{"compound": "Au7In2Ga2", "space_group": "C2/m", "method": "r2SCAN meta-GGA", "plasma frequency [eV]": 5.53, "rms Fermi velocity [×10⁵ m/s]": 9.73, "resistivity times mean free path [×10⁻¹⁶ Ω m²]": 16.5, "lowest plasma frequency [eV]": 4.59, "highest plasma frequency [eV]": 6.74, "resistivity times mean free path along best axis [×10⁻¹⁶ Ω m²]": 11.7}
{"compound": "CaAgGa", "space_group": "Imm2", "method": "r2SCAN meta-GGA", "plasma frequency [eV]": 3.98, "rms Fermi velocity [×10⁵ m/s]": 5.70, "resistivity times mean free path [×10⁻¹⁶ Ω m²]": 20.2, "lowest plasma frequency [eV]": 2.88, "highest plasma frequency [eV]": 4.89, "resistivity times mean free path along best axis [×10⁻¹⁶ Ω m²]": 15.1}
{"compound": "Li4RuPdGa2", "space_group": "P-4m2", "method": "r2SCAN meta-GGA", "plasma frequency [eV]": 4.97, "rms Fermi velocity [×10⁵ m/s]": 6.46, "resistivity times mean free path [×10⁻¹⁶ Ω m²]": 13.4, "lowest plasma frequency [eV]": 4.54, "highest plasma frequency [eV]": 5.17, "resistivity times mean free path along best axis [×10⁻¹⁶ Ω m²]": 12.1}
{"compound": "LaRh2In", "space_group": "P6_3/mmc", "method": "r2SCAN meta-GGA", "plasma frequency [eV]": 3.44, "rms Fermi velocity [×10⁵ m/s]": 4.14, "resistivity times mean free path [×10⁻¹⁶ Ω m²]": 18.3, "lowest plasma frequency [eV]": 3.14, "highest plasma frequency [eV]": 3.58, "resistivity times mean free path along best axis [×10⁻¹⁶ Ω m²]": 17.8}
{"compound": "AuZn2", "space_group": "Cmcm", "method": "r2SCAN meta-GGA", "plasma frequency [eV]": 8.18, "rms Fermi velocity [×10⁵ m/s]": 12.9, "resistivity times mean free path [×10⁻¹⁶ Ω m²]": 9.84, "lowest plasma frequency [eV]": 7.64, "highest plasma frequency [eV]": 8.63, "resistivity times mean free path along best axis [×10⁻¹⁶ Ω m²]": 9.25}
{"compound": "La2CoCuAu", "space_group": "Cmcm", "method": "r2SCAN meta-GGA", "plasma frequency [eV]": 2.68, "rms Fermi velocity [×10⁵ m/s]": 2.83, "resistivity times mean free path [×10⁻¹⁶ Ω m²]": 21.9, "lowest plasma frequency [eV]": 2.40, "highest plasma frequency [eV]": 3.07, "resistivity times mean free path along best axis [×10⁻¹⁶ Ω m²]": 17.4}
{"compound": "CaPdAu6", "space_group": "P4/mmm", "method": "r2SCAN meta-GGA", "plasma frequency [eV]": 5.65, "rms Fermi velocity [×10⁵ m/s]": 8.13, "resistivity times mean free path [×10⁻¹⁶ Ω m²]": 13.3, "lowest plasma frequency [eV]": 5.53, "highest plasma frequency [eV]": 5.89, "resistivity times mean free path along best axis [×10⁻¹⁶ Ω m²]": 12.6}
{"compound": "Mn2RhN", "space_group": "R-3m", "method": "r2SCAN meta-GGA", "plasma frequency [eV]": 4.02, "rms Fermi velocity [×10⁵ m/s]": 3.80, "resistivity times mean free path [×10⁻¹⁶ Ω m²]": 12.5, "lowest plasma frequency [eV]": 3.49, "highest plasma frequency [eV]": 4.26, "resistivity times mean free path along best axis [×10⁻¹⁶ Ω m²]": 11.6}
{"compound": "Y4NiRu2", "space_group": "R-3m", "method": "r2SCAN meta-GGA", "plasma frequency [eV]": 3.37, "rms Fermi velocity [×10⁵ m/s]": 4.57, "resistivity times mean free path [×10⁻¹⁶ Ω m²]": 20.6, "lowest plasma frequency [eV]": 2.97, "highest plasma frequency [eV]": 3.55, "resistivity times mean free path along best axis [×10⁻¹⁶ Ω m²]": 18.7}
{"compound": "CaPtRhO6", "space_group": "P-31c", "method": "r2SCAN meta-GGA", "plasma frequency [eV]": 0.74, "rms Fermi velocity [×10⁵ m/s]": 1.53, "resistivity times mean free path [×10⁻¹⁶ Ω m²]": 145, "lowest plasma frequency [eV]": 0.71, "highest plasma frequency [eV]": 0.80, "resistivity times mean free path along best axis [×10⁻¹⁶ Ω m²]": 115}
{"compound": "Hf3Au4Ge2", "space_group": "P-62m", "method": "r2SCAN meta-GGA", "plasma frequency [eV]": 2.49, "rms Fermi velocity [×10⁵ m/s]": 4.27, "resistivity times mean free path [×10⁻¹⁶ Ω m²]": 38.6, "lowest plasma frequency [eV]": 2.27, "highest plasma frequency [eV]": 2.87, "resistivity times mean free path along best axis [×10⁻¹⁶ Ω m²]": 28.0}
{"compound": "Ca2Zn3Sn", "space_group": "Fmmm", "method": "r2SCAN meta-GGA", "plasma frequency [eV]": 3.34, "rms Fermi velocity [×10⁵ m/s]": 5.20, "resistivity times mean free path [×10⁻¹⁶ Ω m²]": 24.6, "lowest plasma frequency [eV]": 2.99, "highest plasma frequency [eV]": 3.63, "resistivity times mean free path along best axis [×10⁻¹⁶ Ω m²]": 20.3}
{"compound": "Cu4Sb", "space_group": "I4/m", "method": "r2SCAN meta-GGA", "plasma frequency [eV]": 6.90, "rms Fermi velocity [×10⁵ m/s]": 9.54, "resistivity times mean free path [×10⁻¹⁶ Ω m²]": 10.2, "lowest plasma frequency [eV]": 6.56, "highest plasma frequency [eV]": 7.07, "resistivity times mean free path along best axis [×10⁻¹⁶ Ω m²]": 9.86}
{"compound": "Ba3TaO6", "space_group": "C2/m", "method": "r2SCAN meta-GGA", "plasma frequency [eV]": 0.78, "rms Fermi velocity [×10⁵ m/s]": 0.96, "resistivity times mean free path [×10⁻¹⁶ Ω m²]": 84.4, "lowest plasma frequency [eV]": 0.65, "highest plasma frequency [eV]": 0.97, "resistivity times mean free path along best axis [×10⁻¹⁶ Ω m²]": 59.3}
{"compound": "Sc4SbN3", "space_group": "P6_3/mmc", "method": "r2SCAN meta-GGA", "plasma frequency [eV]": 4.46, "rms Fermi velocity [×10⁵ m/s]": 5.59, "resistivity times mean free path [×10⁻¹⁶ Ω m²]": 15.6, "lowest plasma frequency [eV]": 2.92, "highest plasma frequency [eV]": 5.06, "resistivity times mean free path along best axis [×10⁻¹⁶ Ω m²]": 12.7}
{"compound": "Sc3Ni2Ga", "space_group": "P4/mmm", "method": "r2SCAN meta-GGA", "plasma frequency [eV]": 4.98, "rms Fermi velocity [×10⁵ m/s]": 5.12, "resistivity times mean free path [×10⁻¹⁶ Ω m²]": 10.5, "lowest plasma frequency [eV]": 4.09, "highest plasma frequency [eV]": 5.37, "resistivity times mean free path along best axis [×10⁻¹⁶ Ω m²]": 9.27}
{"compound": "Pu4Sb2AsN2", "space_group": "C2/m", "method": "r2SCAN meta-GGA", "plasma frequency [eV]": 0.94, "rms Fermi velocity [×10⁵ m/s]": 1.16, "resistivity times mean free path [×10⁻¹⁶ Ω m²]": 69.5, "lowest plasma frequency [eV]": 0.32, "highest plasma frequency [eV]": 1.38, "resistivity times mean free path along best axis [×10⁻¹⁶ Ω m²]": 33.0}
{"compound": "Ba8Pd5Au", "space_group": "I-4", "method": "r2SCAN meta-GGA", "plasma frequency [eV]": 1.96, "rms Fermi velocity [×10⁵ m/s]": 2.55, "resistivity times mean free path [×10⁻¹⁶ Ω m²]": 39.1, "lowest plasma frequency [eV]": 1.95, "highest plasma frequency [eV]": 1.96, "resistivity times mean free path along best axis [×10⁻¹⁶ Ω m²]": 39.0}
{"compound": "Sc2Ni3B6", "space_group": "Cmmm", "method": "r2SCAN meta-GGA", "plasma frequency [eV]": 3.57, "rms Fermi velocity [×10⁵ m/s]": 3.36, "resistivity times mean free path [×10⁻¹⁶ Ω m²]": 14.7, "lowest plasma frequency [eV]": 2.86, "highest plasma frequency [eV]": 3.94, "resistivity times mean free path along best axis [×10⁻¹⁶ Ω m²]": 11.2}
{"compound": "SnBi", "space_group": "Imm2", "method": "r2SCAN+rVV10", "plasma frequency [eV]": 8.62, "rms Fermi velocity [×10⁵ m/s]": 12.9, "resistivity times mean free path [×10⁻¹⁶ Ω m²]": 8.91, "lowest plasma frequency [eV]": 8.32, "highest plasma frequency [eV]": 9.10, "resistivity times mean free path along best axis [×10⁻¹⁶ Ω m²]": 8.26}
{"compound": "ZnGa4Al4", "space_group": "I4/mmm", "method": "r2SCAN meta-GGA", "plasma frequency [eV]": 10.53, "rms Fermi velocity [×10⁵ m/s]": 14.0, "resistivity times mean free path [×10⁻¹⁶ Ω m²]": 6.55, "lowest plasma frequency [eV]": 10.37, "highest plasma frequency [eV]": 10.61, "resistivity times mean free path along best axis [×10⁻¹⁶ Ω m²]": 6.55}
{"compound": "CuAl", "space_group": "Pmmn", "method": "r2SCAN meta-GGA", "plasma frequency [eV]": 5.54, "rms Fermi velocity [×10⁵ m/s]": 9.24, "resistivity times mean free path [×10⁻¹⁶ Ω m²]": 16.0, "lowest plasma frequency [eV]": 4.98, "highest plasma frequency [eV]": 6.02, "resistivity times mean free path along best axis [×10⁻¹⁶ Ω m²]": 13.8}
{"compound": "Eu2Co2GeC", "space_group": "Immm", "method": "r2SCAN meta-GGA", "plasma frequency [eV]": 1.70, "rms Fermi velocity [×10⁵ m/s]": 1.68, "resistivity times mean free path [×10⁻¹⁶ Ω m²]": 36.0, "lowest plasma frequency [eV]": 0.70, "highest plasma frequency [eV]": 2.59, "resistivity times mean free path along best axis [×10⁻¹⁶ Ω m²]": 18.0}
{"compound": "orthorhombic cobalt monophosphide", "method": "r2SCAN meta-GGA", "plasma frequency [eV]": 3.95, "rms Fermi velocity [×10⁵ m/s]": 4.70, "resistivity times mean free path [×10⁻¹⁶ Ω m²]": 15.8, "lowest plasma frequency [eV]": 3.67, "highest plasma frequency [eV]": 4.26, "resistivity times mean free path along best axis [×10⁻¹⁶ Ω m²]": 13.9}
{"compound": "GdNiGe2", "space_group": "Cmcm", "method": "r2SCAN meta-GGA", "plasma frequency [eV]": 4.31, "rms Fermi velocity [×10⁵ m/s]": 5.65, "resistivity times mean free path [×10⁻¹⁶ Ω m²]": 16.1, "lowest plasma frequency [eV]": 3.20, "highest plasma frequency [eV]": 4.83, "resistivity times mean free path along best axis [×10⁻¹⁶ Ω m²]": 13.2}
{"compound": "Ti8VGe2", "space_group": "C2/m", "method": "r2SCAN meta-GGA", "plasma frequency [eV]": 1.38, "rms Fermi velocity [×10⁵ m/s]": 1.24, "resistivity times mean free path [×10⁻¹⁶ Ω m²]": 34.2, "lowest plasma frequency [eV]": 1.23, "highest plasma frequency [eV]": 1.58, "resistivity times mean free path along best axis [×10⁻¹⁶ Ω m²]": 26.8}
{"compound": "CsPtSn2", "space_group": "Cmcm", "method": "r2SCAN meta-GGA", "plasma frequency [eV]": 3.30, "rms Fermi velocity [×10⁵ m/s]": 5.59, "resistivity times mean free path [×10⁻¹⁶ Ω m²]": 27.2, "lowest plasma frequency [eV]": 1.56, "highest plasma frequency [eV]": 4.07, "resistivity times mean free path along best axis [×10⁻¹⁶ Ω m²]": 17.0}
{"compound": "ordered In0.6Ga0.4", "space_group": "P4/mbm", "method": "r2SCAN meta-GGA", "plasma frequency [eV]": 7.73, "rms Fermi velocity [×10⁵ m/s]": 11.6, "resistivity times mean free path [×10⁻¹⁶ Ω m²]": 10.0, "lowest plasma frequency [eV]": 7.39, "highest plasma frequency [eV]": 7.89, "resistivity times mean free path along best axis [×10⁻¹⁶ Ω m²]": 9.62}
{"compound": "Ca4ScGa5", "space_group": "P4/mmm", "method": "r2SCAN meta-GGA", "plasma frequency [eV]": 5.06, "rms Fermi velocity [×10⁵ m/s]": 7.32, "resistivity times mean free path [×10⁻¹⁶ Ω m²]": 14.9, "lowest plasma frequency [eV]": 3.95, "highest plasma frequency [eV]": 5.53, "resistivity times mean free path along best axis [×10⁻¹⁶ Ω m²]": 13.0}
{"compound": "ScNiAs2", "space_group": "I4/mmm", "method": "r2SCAN meta-GGA", "plasma frequency [eV]": 4.01, "rms Fermi velocity [×10⁵ m/s]": 4.99, "resistivity times mean free path [×10⁻¹⁶ Ω m²]": 18.3, "lowest plasma frequency [eV]": 1.90, "highest plasma frequency [eV]": 4.73, "resistivity times mean free path along best axis [×10⁻¹⁶ Ω m²]": 13.5}
{"compound": "Pd6Cu2Sn", "space_group": "C2/m", "method": "r2SCAN meta-GGA", "plasma frequency [eV]": 4.30, "rms Fermi velocity [×10⁵ m/s]": 5.13, "resistivity times mean free path [×10⁻¹⁶ Ω m²]": 15.3, "lowest plasma frequency [eV]": 3.67, "highest plasma frequency [eV]": 5.16, "resistivity times mean free path along best axis [×10⁻¹⁶ Ω m²]": 11.0}
{"compound": "BaNiAl6", "space_group": "P4/mmm", "method": "r2SCAN meta-GGA", "plasma frequency [eV]": 4.54, "rms Fermi velocity [×10⁵ m/s]": 7.77, "resistivity times mean free path [×10⁻¹⁶ Ω m²]": 19.1, "lowest plasma frequency [eV]": 3.37, "highest plasma frequency [eV]": 5.03, "resistivity times mean free path along best axis [×10⁻¹⁶ Ω m²]": 15.9}